First-principles data

InAl₃N₃As (P3m1, no. 156), neutral arsenic-on-nitrogen antisite defect (next to 1 Al), under +3% of biaxial strain in the (0001) plane (on the ordered crystal's own axes), 32-atom cell, from the pure elements | PET-OMAD-S (machine-learned potential) | formation energy: 2.40 eV
KAg2SbTe4 (I-42m), (100) surface, 18.3 Å film | GGA-PBEsol | electron affinity: 4.20 eV
BAlN₂(010) surface (Pmn2₁, no. 31), 20.2 Å film | HSE06@PBE (remark: doubtful: the step to a band edge, which was taken from another method's bands, may not hold here) | ionization energy: 4.97 eV
Ge2SnSiO8 (P1) | MACE-MPA-0 (machine-learned potential) (remark: doubtful: the cell and its end members may not have kept one structure) | energy of mixing from GeSiO4 and GeSnO4 in the C2 structure: -2.228 meV/atom